Calculated properties

gas-phase dissociative ionization e⁻ + SiH3(NMe2) → SiH2(NMe2) + H⁺ + 2 e⁻
functional: ωB97M-V//ωB97X-D3(BJ)
remark: not checked against measurements
thermochemical threshold energy at 0 K: 17.24 eV

gas-phase electron-impact dissociative ionization e + MoSCl4 → MoCl4⁺ + S + 2e
functional: CCSD(T)//ωB97X-D3(BJ)
remark: not checked against measurements; some of this molecule's thresholds have a large triples correction
thermochemical threshold energy at 0 K: 11.73 eV

V⁻ formation from gaseous V(SH) by electron attachment with loss of neutral SH
functional: CCSD(T)//ωB97X-D3(BJ)
remark: not checked against measurements
thermochemical threshold energy at 0 K: 2.67 eV

O⁻ + SiF3⁺ ion-pair channel of gas-phase SiF3O under electron impact
functional: CCSD(T)//ωB97X-D3(BJ)
remark: not checked against measurements
thermochemical threshold energy at 0 K: 12.62 eV